{"formula": "β-Si3N4(0001) with 6.0 NH2 and 6.0 NH per nm²", "case": "reaction N-H* + AlBr3 → N-AlBr2* + HBr (first ligand exchange), 1.50 nm² cell", "xc": "rev-vdW-DF2//r2SCAN+rVV10", "remark": "not checked against measurements", "energy change on reactant adsorption (adsorbed minus separated) [eV]": -2.19, "reaction energy with reactants and products at infinite separation [eV]": -0.50, "reaction energy ΔE at the best site sampled, with reactants and products at infinite separation [eV]": -0.71, "relative energy of the adsorbed product state before desorption (separated reactants = 0) [eV]": -0.92, "desorption energy of the gas-phase product [eV]": 0.43}
{"formula": "cubic diamond (C)", "case": "single vacancy paired with O on a lattice site, net spin 3 μB at charge -1 and 2 μB at charge -2", "xc": "DD-r2SCAN", "remark": "the spin is unsure; a lower electronic state was found; such values missed their lab check", "emission FWHM at 0 K for hole capture in charge state -2 [eV]": 0.32}
{"formula": "interstitial H near the interface of HfO2 on GaAs(110)", "case": "0.2 Å into the GaAs from interface 2, the lower (110) face of GaAs against HfO2, bonded to 1 O at charge +1, bonded to 2 Hf at charge -1", "xc": "HISS", "remark": "one site in one model; its depth differs with its charge; the same calculation in HSE06 missed its lab check", "Et − Ev (+1/-1), GaAs [eV]": 0.79}
{"formula": "beta-Ga2O3", "sg": "C2/m, #12", "case": "Zn incorporated on the Ga sublattice paired with Mg incorporated on the Ga sublattice, in its lowest form at each charge", "xc": "HSE06 hybrid DFT", "remark": "the pair may not be bound; not checked against measurements", "lowest eigenvalue of the elastic dipole tensor in charge state -2, with the Fermi level at the VBM (positive for lattice expansion) [eV]": 7.0, "middle principal elastic dipole moment at charge -2, Fermi level at VBM (sign convention: positive expands the crystal) [eV]": 7.9, "maximum principal elastic dipole, charge -2, EF − E_VBM = 0 (positive for expansion) [eV]": 8.4}
{"formula": "zincblende AlAs", "case": "Al vacancy defect paired with Te incorporated on the As sublattice, charge -2, atom: Te with 3 Al at 2.63 Å, part of the defect", "xc": "r2SCAN ΔSCF", "remark": "such values missed their lab check, which had only other elements; one k-point can split like atoms by about 0.3 eV", "initial-state term of ΔEB(Te 3d) (reference: Te on the As site, defect charge +1) [eV]": -1.60}
{"formula": "hydrogen-terminated silicon (110) with one Si-H bond per top-layer atom", "case": "etch step Cl2(g) → Cl (on a further Si) + Cl (on the site's own Si and its neighbour Si), with the surface's Si-Si and Si-Si parted (the first reaction of Cl2 near the Si-Si back bond of (*Si)(*SiH)2SiCl), 1.25 nm² cell", "xc": "RPBE//r2SCAN+rVV10", "remark": "r2SCAN+rVV10 missed its lab check on barriers; a lower path may exist; another bond may react more easily", "energy barrier from the adsorbed reactants to the transition state [eV]": 0.76, "E(TS) − E(separated reactants) [eV]": 0.92, "reverse activation energy [eV]": 0.74, "overall energy barrier (largest rise from any state to a later one) [eV]": 0.92}
{"formula": "fluorinated monoclinic HfO2(-111), with 18.3 F per nm²", "case": "reaction Hf(NH2)3* + F* → Hf vacancy + HfF(NH2)3(g) at a top Hf atom (originally bonded to 6 F; already out on the surface, 6.3 Å from its lattice site), in a rebuilt form of the surface, 1.31 nm² cell", "xc": "r2SCAN+rVV10", "remark": "not checked against measurements; the surface has many rebuilt forms, and lower ones may exist; the surface is metastable, as it has a lower form", "desorption energy of the etching product [eV]": 3.94}
{"formula": "diffusion of the interstitial C along the coincidence interface of IrAl(110) with O-terminated α-quartz SiO2(0001)", "case": "matched at 10:6 surface cells, rotated by 0°, SiO2 strained by 1.4% and -0.6%", "xc": "DFT (PBEsol)", "remark": "the same calculation in r2SCAN missed its lab check; an idealized interface", "E_segr vs the same defect in bulk IrAl (<0 = bound) [eV]": -4.61}
{"formula": "amorphous Al2O3 on amorphous InGa3Zn2O8", "case": "In atom (bonded to 6 O at 2.06 to 2.41 Å; 2.3 Å from the defect's centre; 5.4 Å into the amorphous InGa3Zn2O8 from the other interface) at an O vacancy (charge 0; 6.5 Å into the amorphous InGa3Zn2O8 from the interface) in a stack", "xc": "HSE06 ΔSCF", "remark": "atoms' shifts narrowly missed their lab check; one small model of the interface", "In 3d chemical shift relative to the same atom in the absence of the defect [eV]": 0.08}
{"formula": "α-cristobalite SiO2(101) with 4.9 single silanols per nm²", "case": "N atom (in C8H12HfNO2; bonded to 2 C and Hf) of the adsorbed product of the step O-Hf(C5H5)(NMe2)2* + HCOOH → O-Hf(C5H5)(NMe2)(O2CH)* + HNMe2 (earlier: HfCp(NMe2)3 binds at O-H and loses NMe2 as HNMe2), coverage 0.61 per nm²", "xc": "PBEsol ΔSCF on r2SCAN+rVV10 geometries", "remark": "not checked against measurements; the product may have lower forms", "core-level N 1s binding-energy shift relative to N bonded to 2 C and Hf in gaseous HfCp(NMe2)3, a mean over 3 such atoms [eV]": 0.27}
{"formula": "Na-substituted CdTe (F-43m, 1.56% Na occupancy on the Cd site, 2.3×10²⁰ cm⁻³)", "case": "periodic array of neutral dopants, at the undoped r2SCAN+rVV10 lattice, no spin-orbit coupling", "xc": "LAK on r2SCAN geometries", "remark": "not checked against measurements", "EV − EF [eV]": 0.076, "CBM position above EF [eV]": 1.499}
{"formula": "N diffusion along the coincidence interface of Cu(111) with Ta-terminated trigonal Ta2N(0001)", "case": "matched at 13:9 surface cells, rotated by 13.9°, Ta2N strained by -1.2% and -1.2%", "xc": "r2SCAN meta-GGA", "remark": "this method missed its lab check; an idealized interface; some host atoms leave their sites in the lowest form; may depend on the cell's width", "Q along [-101] (formation + migration) [eV]": 1.26, "Q along [1-21] (formation + migration) [eV]": 1.26, "activation energy in the easiest direction minus the bulk value [eV]": 0.18, "difference between grain-boundary and bulk activation energies plus segregation energy (lowest-barrier direction) [eV]": -2.45}